Crystal; Symmetry; System; Method; Remark; Result
ruthenium monoaluminide; Pm-3m, #221; [010]-oriented step edge on the aluminum-terminated (100) face, unreconstructed, one layer high, from the vicinal (501) surface with terraces 14.9 Å wide, second lowest-energy edge termination in PBEsol at midway chemical potentials, whose least coordinated atom is Al with 8 neighbours, with 0.5 fewer Al atoms per period than the crystal and its terraces would have, for the Al atom with 8 neighbours within 3.09 Å; GGA-PBEsol; -; "atomic shift from the bulk-truncated position perpendicular to the vicinal plane (positive toward the vacuum) -0.16 Å; mean signed deviation of bond lengths from their bulk values -2.4 %"
electron-induced dipolar dissociation of gaseous SiF(NH2) into F⁻ and Si(NH2)⁺; -; -; r2SCAN-D4//ωB97X-D3(BJ); not checked against measurements; thermodynamic threshold energy at 0 K 9.95 eV
AlHMe2 adsorbed on bare Si(100), with buckled dimers (p(2×2)); -; adsorbed without dissociation, 0.85/nm²; RPBE-D3//r2SCAN+rVV10; "the same calculation in r2SCAN+rVV10 missed its lab check; counts from the monomer, though the vapour can be largely dimers; at best metastable, as a reacted form is lower in r2SCAN+rVV10"; adsorption energy (negative if bound) -1.13 eV
ruthenium metal; P63/mmc, #194; suspended (10-10)-oriented film, 0.7 nm in thickness,, 6 atomic layers thick, both surfaces Ru-terminated and cut 0.78 Å above the subsurface layer, top surface covered by an ordered O overlayer of 8.7 atoms nm⁻²; PBEsol on rescaled r2SCAN geometries; functionals differ widely on its moments; "largest local magnetic moment on any atom 0.17 μB; minimum local magnetic moment (negative if antiparallel to the largest) 0.00 μB; sum of local magnetic moments per 7-atom cell 0.24 μB"
(-111)-oriented monoclinic HfO2 after surface hydroxylation (2.3 × 10¹⁴ terminal and 2.3 × 10¹⁴ bridging OH groups/cm²); -; "Hf atom (in C8H20HfN2; bonded to 2 N, and to 4 O of the surface) of the adsorbed product of the step O-H* + O-Hf(NEt2)3* → (O)2Hf(NEt2)2* + HNEt2 (earlier: Hf(NEt2)4 binds at O-H and loses NEt2 as HNEt2), surface concentration Γ = 0.76 nm⁻²"; r2SCAN on r2SCAN+rVV10 geometries; the product may have lower forms; "Bader atomic charge q(Hf) in the electronic ground state 2.45 e; Q_Bader of Hf (final state, incl. core-hole charge) 2.52 e; extra electrons in the adsorbate's Bader volumes with the core hole relative to the ground state (overestimate of charge transfer) 0.49"
dipolar dissociation (DD) channel e⁻ + InH(OH)2 → [OH]⁻ + [InH(OH)]⁺ + e⁻ (gas phase); -; -; ωB97M-V//ωB97X-D3(BJ); not checked against measurements; thermodynamic threshold energy at 0 K 9.13 eV
reaction CH2C(CH)CH* → CH2CCH* + CH* on Ru/Si-terminated CsCl-type RuSi(110); -; -; harmonic transition-state theory on rev-vdW-DF2; this method missed its lab check on barriers; "log10 of the rate constant of the forward reaction in s⁻¹ at 200 °C 2.4; log10 of the rate constant of the forward reaction in s⁻¹ at 300 °C 4.3; log10 of the rate constant of the forward reaction in s⁻¹ at 400 °C 5.6; log10 of the reverse rate constant in s⁻¹ at 300 °C, per site at unit coverages 5.4"
the reaction CH3CCH* → CH3CC* + H* on Al/Ir-terminated IrAl(110); -; -; rev-vdW-DF2; not checked against measurements; reaction energy at infinite separation of the adsorbed species 0.51 eV
aluminium nitride; P63mc, #186; B4 phase, fixed isotropic pressure 8 GPa, shear plane (0001), shear direction [1-100], all other stresses relaxed, hydrostatic state as the reference for stress and strain; RPBE; -; "τ_true(γ = 1.4%) 1.58 GPa; τ_true(γ = 3.5%) 3.92 GPa; τ_true(γ = 7%) 7.61 GPa; τ_true(γ = 10.5%) 10.9 GPa; τ_true(γ = 14%) 13.6 GPa; τ_true(γ = 17.5%) 15.8 GPa"
α-Al2O3(0001) (hydroxylated, bridging OH: 15.3 nm⁻²); -; loss peak (mostly the O-H stretch of OH bonded to two Al) in the infrared difference spectrum (after less before, reacting groups only, field normal to the surface, 20 cm-1 line width) of the step O-H* + SiH2Cl2 → O-SiH2Cl* + HCl, 1.4 nm² surface cell; r2SCAN+rVV10; "such values missed their lab check in r2SCAN+rVV10; the product may have lower forms"; harmonic wavenumber 3865 cm-1
amorphous InGaZnO4 cooled from the melt at 3 K/ps; -; Zn atom (bonded to 4 O at 1.89 to 2.06 Å) (the higher in coupling of 2 such), pristine, quenched model 4; r²SCAN; "such values missed their lab check; a learned potential made the glass"; "C_Q (e²qQ/h) of ⁶⁷Zn -21.3 MHz; ηQ 0.55"
titanium; P63/mmc, #194; vacancy-trapped carbon, C with 6 neighboring Ti, incl. vacancy formation, μ_C from diamond; RPBE on rescaled r2SCAN geometries; "not checked against measurements; a site further from the vacancy may bind it more"; solution energy without ZPE correction 0.37 eV
single Sn adatom on substrate-free graphene with a Stone-Wales defect; -; -; r2SCAN+rVV10; not checked against measurements; out-of-plane migration barrier through the layer from the landing site 6.32 eV
interfacial F in the Ir(111)/SiO2(0001) coincidence interface (crystalline SiO2, α-quartz structure, O-terminated); -; area per solute 0.83 nm², supercell with 13:4 surface cells, rotation angle 13.9°, in-plane strains in SiO2 of -0.4% and -0.4%; RPBE; "the same calculation in r2SCAN missed its lab check; an idealized interface, with no sites tried inside the SiO2; the partner has distorted; a lower, rearranged form isn't counted; the fracture surfaces are metastable; the bare oxygen-rich face may have a lower form"; ΔW_sep per solute atom (Rice-Wang), solute on the Ir fracture surface, negative for embrittlement -0.64 eV
an O vacancy near the interface of amorphous Al2O3 on bixbyite In2O3(001); -; 7.3 Å into the bixbyite In2O3 from interface 1, at a site bonded to 4 In; r²SCAN; "one site in one model; not converged with the cell's size; the same calculation in HSE06 missed its lab check"; U_eff (q = +1) 0.05 eV
α-quartz silicon dioxide; P3221, #154; V_Si–Zr_Si pair, charge 0, atom: O with 2 O at 1.44 to 1.48 Å and 1 Zr at 2.47 Å, part of the defect; HSE06 ΔSCF on r2SCAN geometries; such values missed their lab check; O 1s binding energy shift with respect to the pristine bulk 4.19 eV